DFT results

## gas-phase dissociative ionization e⁻ + SiH3(OEt) → SiH3⁺ + OEt + 2 e⁻
ωB97M-V//ωB97X-D3(BJ) results
remark: not checked against measurements; a structure keeps a stray imaginary mode
thermochemical threshold energy at 0 K: 12.65 eV

## Pca2_1 HfO2 (100) slab in vacuum (2 cation layers), bare slab, polar direction along c
HSE06 on r2SCAN+rVV10 geometries results
remark: not checked against measurements
energy of the crystal that it was cut from relative to the bulk monoclinic (P21/c) phase: 72.4 meV per cation

## hexagonal niobium nitride [P-6m2], Cu dopant on a Nb site
r²SCAN results
remark: not checked against measurements
solution energy (against bulk Cu and bulk Nb): 4.15 eV

## SiHBr2 adsorbed on Si-terminated ZrSi2(021) (axes c < a < b)
r2SCAN+rVV10//rev-vdW-DF2 results
remark: the same calculation in rev-vdW-DF2 missed its lab check
formation energy (against HBr(g), SiH4(g) and H2(g)): -2.88 eV

## one Co atom on substrate-free monolayer 1H-MoTe2 with one vacant Mo site, as adsorbed
r2SCAN+rVV10 results
Bader charge of Co: 0.19 e
Hirshfeld moment of Co: 0.98 μB
net spin moment: 3 μB
shortest Co-Te distance: 2.58 Å

## Mn on the Al site at the (101)[010] symmetric tilt grain boundary of θ-CuAl2, solute coverage of 4.34 nm⁻²
LDA + Landauer transport results
remark: the same calculation in r2SCAN missed its lab check on pure metals' clean boundaries; a lower structure of the clean boundary exists; what a magnetic solute adds depends strongly on the functional; may not be converged
specific resistance added to the clean boundary's: 0.317 fΩ m²
specific resistance: 0.945 fΩ m²
mean electron reflection probability: 49.2 %
Landauer conductance per area: 0.5214 ×10¹⁵ S/m²

## Si–N bond cleavage in the silicon oxynitride cluster model Si(NHSiH3)(OSiH3)(OH)-NHSiH3 by OH⁻ in aqueous solution, extra explicit waters: 3, etchant: 1 M, mechanism: associative
ωB97M-V/C-PCM//B3LYP-D4 results
remark: this method missed its lab check; ωB97M-V's Si-N barriers are far below those from measured etch rates
Gibbs energy barrier at 25 °C (largest rise from the reactants or any minimum reached first): 37.0 kJ/mol
log10 of the Eyring rate per bond in s⁻¹ (25 °C, 1 mol/L of etchant): 6.3

## InGaZnO4 with an amorphous structure, In atom (neighbours O at 2.13, 2.13, 2.21, 2.21 and 2.26 Å; nearest metal Zn at 3.11 Å; 4.39 Å from the defect) at an O vacancy holding two H (charge +1; as H2; the missing O was bonded to 2 In and 1 Ga; nearest metals In at 2.1 Å, Ga at 2.3 Å, In at 3.0 Å, Ga at 3.7 Å and Ga at 3.8 Å)
HSE06 on r2SCAN geometries results
remark: not checked against measurements; a learned potential made the glass; it may ionize in a larger cell; this method's Ga and In couplings were 30 to 70% too small in two measured radicals; the isotropic part lacks core polarization; this form is never the stable one in HSE06
isotropic ¹¹⁵In hyperfine coupling: 69.0 MHz
principal ¹¹⁵In hyperfine value (smallest in size): 68.0 MHz
principal ¹¹⁵In hyperfine value (middle in size): 68.0 MHz
principal ¹¹⁵In hyperfine value (largest in size): 69.0 MHz

## amorphous Ga-Zn oxide (Ga:Zn = 1:5), O atom (bonded to 4 Zn; 3.12 Å from the defect) at interstitial H (charge +1; as a hydroxyl; nearest metals Zn at 2.4 Å, Zn at 2.5 Å, Zn at 2.5 Å, Zn at 2.6 Å and Zn at 2.6 Å)
HSE06 on r2SCAN geometries results
remark: such values missed their lab check; a learned potential made the glass
quadrupole coupling C_Q of ¹⁷O: -0.38 MHz

## vapor-phase conversion of SiH2I2 and AlCl3 into SiHClI2 and AlHCl2 by exchange of ligands
CCSD(T)//ωB97X-D3(BJ) results
remark: not checked against measurements; its basis overbinds saddles with such heavy atoms, so the barrier is probably too low
activation enthalpy at 298 K (from separated reactants, singlet path): 67.3 kJ/mol

## amorphous Al2O3 surface at a coverage of 7.2 OH per nm², O atom (in a molecule with no bond to the surface; bonded to H and O; accepting an H bond from O, donating an H bond to O; one of 2 alike) of intact adsorbed H2O2, at a coverage of 0.90/nm²
r2SCAN ΔSCF on r2SCAN+rVV10 geometries results
remark: one small patch, and a learned potential made the glass; the surface is metastable, as it has a lower form; less sure, as electrons probably drifted into a level that the hole pulls down
core-level O 1s binding energy (from the vacuum level of the adsorbate-free surface, calibrated to one measured line): 538.59 eV
core-level O 1s binding-energy shift (relative to the substrate's own line): 2.56 eV
final-state (screening) part of the O 1s shift (relative to the substrate's own line): 0.50 eV

## the gas-phase dissociative ionization e⁻ + CuCl(py) → Cu(py) + Cl⁺ + 2 e⁻, py: pyridine
PBE0-D3(BJ)//ωB97X-D3(BJ) results
remark: not checked against measurements
thermochemical threshold energy at 0 K: 17.94 eV

## rhombohedral lithium tantalate [R3c], LiNbO3 prototype, isotropic in-plane tensile strain in (10-10), out-of-plane dimension relaxed
r²SCAN results
biaxial modulus (at small strain): 314 GPa

## cubic tantalum [Im-3m], freestanding 1.32-nm-diameter nanowire oriented along the [100] direction, periodic cell containing 25 atoms
RPBE on rescaled r2SCAN geometries results
remark: functionals differ widely on its moments
largest atomic magnetic moment: 0.05 μB
lowest atomic magnetic moment (negative if opposed to the largest): 0.00 μB
net sum of the atomic magnetic moments (per 25-atom cell): 0.45 μB

## gaseous B(SH)3⁺, doublet, cation of: tris(sulfanyl)borane
ωB97X-D3(BJ) results
zero-point energy: 0.907 eV
lowest harmonic wavenumber: 87 cm-1
highest harmonic wavenumber: 2726 cm-1

## cubic gallium arsenide [F-43m], Be substituting for Ga at the As core of a 30° Shockley partial, Burgers vector 1/6⟨112⟩, line along ⟨110⟩, glide plane (111), core structure: glide set, with its core atoms paired along the line, one defect per 16.0 Å of line
r²SCAN results
remark: this method missed its lab check in Si; includes the potential of a charged line, which depends on the cell
binding energy to the dislocation (positive if they attract, Fermi level 0.1 eV above the valence band): 0.24 eV
binding energy to the dislocation (positive if they attract, Fermi level 0.65 eV above the valence band): 0.24 eV